We ran r²SCAN on the lanthanum chromium silicide La2Cr3Si4 (P21/c) and found that its Fermi-level density of states is 0.38 per eV per atom. When Zr3Nb2Sn3 intermetallic (P63/mcm) is calculated with r²SCAN, the Fermi-level density of states is 0.66 per eV per atom. We ran r²SCAN on Sc3Mg2Cu intermetallic (P4/mmm) and found that its Fermi-level density of states is 0.64 per eV per atom. We ran r²SCAN on LaPt2ZnGa intermetallic (I-4m2) and found that its Fermi-level density of states is 0.53 per eV per atom.